Simulation summary

| crystal | symmetry | method | remark | ΔE<sub>mix</sub> vs. P21/m PbCl<sub>2</sub> and P21/m SnCl<sub>2</sub> [meV atom⁻¹] |
|---|---|---|---|---|
| Sn3PbCl8 | Cm | TM | doubtful: it includes the strain energy of another functional's geometry | 2.344 |